r²SCAN predicts that Y₆Rh₂Sn (Immm, #71) has an ε1 at 633 nm of 1.5 and an optical dielectric constant (imaginary part, 633 nm) of 19.

r2SCAN+rVV10 predicts that La₄PTe₃ (R3̄m, #166) has an ε1 at 633 nm of 2.7 and an optical dielectric constant (imaginary part, 633 nm) of 2.5.

r²SCAN gives La₃In₂Ga (P3̄m1, #164) an ε1 at 633 nm of -2.3 and an optical dielectric constant (imaginary part, 633 nm) of 23.

r²SCAN gives MgFeRh₂C (P4/mmm, #123) an ε1 at 633 nm of 4.1 and an optical dielectric constant (imaginary part, 633 nm) of 19.

r²SCAN gives Pd₆AuSn₂ (C2/m, #12) an ε1 at 633 nm of -8.1 and an optical dielectric constant (imaginary part, 633 nm) of 12.

r2SCAN+rVV10 predicts that Bi4AuTe7 (P-3m1) has an ε1 at 633 nm of 9.8 and an optical dielectric constant (imaginary part, 633 nm) of 50.

r²SCAN predicts that CrAl2 (Pnma) has an ε1 at 633 nm of -3.3 and an optical dielectric constant (imaginary part, 633 nm) of 23.

r²SCAN gives CaMgGa (P6̄2m, #189) an ε1 at 633 nm of -7.0 and an optical dielectric constant (imaginary part, 633 nm) of 21.

r²SCAN predicts that HfTaC (Pnma, #62) has an ε1 at 633 nm of 5.5 and an optical dielectric constant (imaginary part, 633 nm) of 18.

r²SCAN gives La₃AuZn₂ (P4/mmm, #123) an ε1 at 633 nm of -6.4 and an optical dielectric constant (imaginary part, 633 nm) of 20.

r²SCAN predicts that Ba₂Ag₃Ga₅ (P4̄m2, #115) has an ε1 at 633 nm of -8.0 and an optical dielectric constant (imaginary part, 633 nm) of 17.

r²SCAN gives PaCoGeH (P6̄m2, #187) an ε1 at 633 nm of 6.1 and an optical dielectric constant (imaginary part, 633 nm) of 28.

r²SCAN gives ScPtCuSn (F4̄3m, #216) an ε1 at 633 nm of -11 and an optical dielectric constant (imaginary part, 633 nm) of 22.

r²SCAN gives IrAg₂Zn₈ (Immm, #71) an ε1 at 633 nm of -5.6 and an optical dielectric constant (imaginary part, 633 nm) of 18.

r²SCAN gives Ti₃Nb (P6₃/mmc, #194) an ε1 at 633 nm of -0.68 and an optical dielectric constant (imaginary part, 633 nm) of 29.

r²SCAN predicts that Ba₂MgAg₃Ga₄ (P4̄m2, #115) has an ε1 at 633 nm of -11 and an optical dielectric constant (imaginary part, 633 nm) of 12.

r²SCAN predicts that SrGa₂Al₂ (P4/nmm, #129) has an ε1 at 633 nm of 10 and an optical dielectric constant (imaginary part, 633 nm) of 29.

r²SCAN gives Co₂RuGa₄ (I4/mmm, #139) an ε1 at 633 nm of -7.1 and an optical dielectric constant (imaginary part, 633 nm) of 17.

r²SCAN gives Ni an ε1 at 633 nm of -13 and an optical dielectric constant (imaginary part, 633 nm) of 23.

r²SCAN gives Ca₂Au₂In (P4/mbm, #127) an ε1 at 633 nm of -7.9 and an optical dielectric constant (imaginary part, 633 nm) of 14.

r2SCAN+rVV10 gives beta-Po an ε1 at 633 nm of -30 and an optical dielectric constant (imaginary part, 633 nm) of 1.7.

r²SCAN gives Ca₂Pt₃AgGe₄ (P4̄m2, #115) an ε1 at 633 nm of -11 and an optical dielectric constant (imaginary part, 633 nm) of 13.

r²SCAN gives ScHfAu₂Ga₂ (P6̄m2, #187) an ε1 at 633 nm of 2.1 and an optical dielectric constant (imaginary part, 633 nm) of 26.

r²SCAN predicts that LaScNi₂Al₄ (Amm2, #38) has an ε1 at 633 nm of 0.68 and an optical dielectric constant (imaginary part, 633 nm) of 21.